G0W0@ωB97X-D3(BJ)//ωB97X-D3(BJ) gives gaseous Te(SH) (name: (sulfanyl)tellurium) (remark: not checked against measurements) a negative of the energy of occupied level 7 relative to vacuum, counted from the highest, degenerate levels grouped of 11.9 eV, a negative of the energy of occupied level 8 relative to vacuum, counted from the highest, degenerate levels grouped of 14.4 eV, a negative of the energy of occupied level 9 relative to vacuum, counted from the highest, degenerate levels grouped of 18.3 eV, a negative of the energy of occupied level 10 relative to vacuum, counted from the highest, degenerate levels grouped of 19.2 eV and a negative of the energy of occupied level 11 relative to vacuum, counted from the highest, degenerate levels grouped of 23.4 eV.
G0W0@ωB97X-D3(BJ)//ωB97X-D3(BJ) predicts that gaseous B(GeH3)Cl2 (name: dichloro(germyl)borane) has a negative of the energy of occupied level 7 relative to vacuum, counted from the highest, degenerate levels grouped of 17.0 eV and a negative of the energy of occupied level 8 relative to vacuum, counted from the highest, degenerate levels grouped of 19.0 eV.
G0W0@ωB97X-D3(BJ)//ωB97X-D3(BJ) gives gaseous As(vinyl)3 (name: trivinylarsine) a negative of the energy of occupied level 7 relative to vacuum, counted from the highest, degenerate levels grouped of 14.0 eV, a negative of the energy of occupied level 8 relative to vacuum, counted from the highest, degenerate levels grouped of 14.3 eV, a negative of the energy of occupied level 9 relative to vacuum, counted from the highest, degenerate levels grouped of 15.2 eV, a negative of the energy of occupied level 10 relative to vacuum, counted from the highest, degenerate levels grouped of 15.8 eV, a negative of the energy of occupied level 11 relative to vacuum, counted from the highest, degenerate levels grouped of 17.5 eV and a negative of the energy of occupied level 12 relative to vacuum, counted from the highest, degenerate levels grouped of 18.8 eV.
G0W0@ωB97X-D3(BJ)//ωB97X-D3(BJ) gives gaseous Hf(OMe)4(SMe2) (name: (dimethyl sulfide)tetramethoxohafnium) (remark: not checked against measurements) a negative of the energy of occupied level 7 relative to vacuum, counted from the highest, degenerate levels grouped of 11.9 eV, a negative of the energy of occupied level 8 relative to vacuum, counted from the highest, degenerate levels grouped of 13.1 eV, a negative of the energy of occupied level 9 relative to vacuum, counted from the highest, degenerate levels grouped of 14.4 eV, a negative of the energy of occupied level 10 relative to vacuum, counted from the highest, degenerate levels grouped of 14.4 eV, a negative of the energy of occupied level 11 relative to vacuum, counted from the highest, degenerate levels grouped of 14.7 eV and a negative of the energy of occupied level 12 relative to vacuum, counted from the highest, degenerate levels grouped of 14.8 eV.
G0W0@ωB97X-D3(BJ)//ωB97X-D3(BJ) predicts that gaseous SeBr(NH2) (name: amidobromoselenium) has a negative of the energy of occupied level 7 relative to vacuum, counted from the highest, degenerate levels grouped of 17.8 eV.
G0W0@ωB97X-D3(BJ)//ωB97X-D3(BJ) predicts that gaseous Pt(O2CH) (name: (formato)platinum) (remark: not checked against measurements) has a negative of the energy of occupied level 7 relative to vacuum, counted from the highest, degenerate levels grouped of 11.6 eV, a negative of the energy of occupied level 8 relative to vacuum, counted from the highest, degenerate levels grouped of 12.4 eV, a negative of the energy of occupied level 9 relative to vacuum, counted from the highest, degenerate levels grouped of 12.6 eV, a negative of the energy of occupied level 10 relative to vacuum, counted from the highest, degenerate levels grouped of 12.7 eV, a negative of the energy of occupied level 11 relative to vacuum, counted from the highest, degenerate levels grouped of 15.4 eV and a negative of the energy of occupied level 12 relative to vacuum, counted from the highest, degenerate levels grouped of 16.2 eV.
G0W0@ωB97X-D3(BJ)//ωB97X-D3(BJ) gives gaseous NOI (name: iodooxonitrogen) (remark: not checked against measurements) a negative of the energy of occupied level 7 relative to vacuum, counted from the highest, degenerate levels grouped of 21.1 eV, a negative of the energy of occupied level 8 relative to vacuum, counted from the highest, degenerate levels grouped of 23.3 eV and a negative of the energy of occupied level 9 relative to vacuum, counted from the highest, degenerate levels grouped of 38.8 eV.
G0W0@ωB97X-D3(BJ)//ωB97X-D3(BJ) gives gaseous AlBr2 (name: aluminium dibromide) (remark: not checked against measurements) a negative of the energy of occupied level 7 relative to vacuum, counted from the highest, degenerate levels grouped of 12.7 eV, a negative of the energy of occupied level 8 relative to vacuum, counted from the highest, degenerate levels grouped of 14.2 eV, a negative of the energy of occupied level 9 relative to vacuum, counted from the highest, degenerate levels grouped of 14.7 eV and a negative of the energy of occupied level 10 relative to vacuum, counted from the highest, degenerate levels grouped of 24.2 eV.